DFT results

We ran DFT-PBE on the (11-20) surface of AlBN2 in R3m (7.2 Å film) and found that its surface energy is 1.08 J/m².